Calculated properties

DFT-PBE run on yttrium orthoaluminate (YAlO3) [Imma], ε_[001] = +0.75%, uniaxial finished: electron effective mass m* = 0.81 mₑ
r²SCAN+D3(BJ) run on ZrTiSe4 [P2/m], under biaxial strain of -1.5% in the (100) plane finished: lattice parameter a = 6.131 Å, b lattice parameter = 3.615 Å, lattice constant c = 6.265 Å, ρ = 5.440 g/cm^3, ⟨dNN⟩ = 2.580 Å, shortest center-to-vertex distance in the Ti coordination polyhedron = 2.564 Å